CSiTh3 (space group Cmcm, no. 63) by PBEsol -> magnetic moment per atom 0.0 Bohr magnetons per atom
CaNNaOSn (space group R3m, no. 160) by r2SCAN+rVV10 -> magnetic moment per atom 0.0 Bohr magnetons per atom
BaNb2O6 (space group C2/m, no. 12) by r2SCANh -> magnetic moment per atom 0.0 Bohr magnetons per atom
CuPaO3 (space group C2/m) by r2SCAN -> magnetic moment per atom 0.0 Bohr magnetons per atom
S3SnZr (space group Pnma, no. 62) by r2SCAN+rVV10 -> magnetic moment per atom 0.0 Bohr magnetons per atom
BiNb6Te (space group Pm-3, no. 200) by r2SCAN -> magnetic moment per atom 0.0 Bohr magnetons per atom
Sb2ZnZr6 (space group P-62m, no. 189) by r2SCAN -> magnetic moment per atom 0.0 Bohr magnetons per atom
Y2PtGe6 (space group Cmce) by r2SCAN -> magnetic moment per atom 0.0 Bohr magnetons per atom